DFT results

hexagonal Ca3N (P6_3/mcm, no. 193), C_N defect, 1 in every 6 substituted; HSE06; DOS within ~0.4 eV of E_F 0.396 states/eV per atom
tetragonal RhCo3Al4 (P4/mmm, no. 123), H_i (q = 0) defect, cell size N_atoms = 32; PBEsol (remark: doubtful); DOS within ~0.4 eV of E_F 0.455 states/eV per atom; spin polarization ratio near the Fermi energy 2.76 %; total spin moment m_s of the cell 0.604 μB
monoclinic PtTa2Te5Se (Cm, no. 8); r²SCAN+rVV10; DOS within ~0.4 eV of E_F 0.212 states/eV per atom; PtTa2Se6–PtTa2Te6 mixing energy (C2/m endmembers as reference) 7.647 meV per atom
Ni6AgIn4Bi (Imm2); optB86b-vdW; DOS within ~0.4 eV of E_F 0.553 states/eV per atom
tetragonal MgLa2Ir3Ge4 (P-4m2, no. 115); r²SCAN; DOS within ~0.4 eV of E_F 0.553 states/eV per atom
cubic Sc2RuNi (Fm-3m, no. 225), Zr_Sc defect, 1 in every 16 substituted; HSE06; DOS within ~0.4 eV of E_F 0.363 states/eV per atom
tetragonal ordered W1.5Mo1.5Ni (P4mm, no. 99), Ni_Mo (q = 0) defect (next to 6 Mo, 4 Ni and 2 W), cell size N_atoms = 32; PBEsol; DOS within ~0.4 eV of E_F 0.849 states/eV per atom
rhombohedral LaPd2Ga (R-3m, no. 166), Zn_Ga defect, 1 in every 8 substituted; BEEF-vdW; DOS within ~0.4 eV of E_F 0.580 states/eV per atom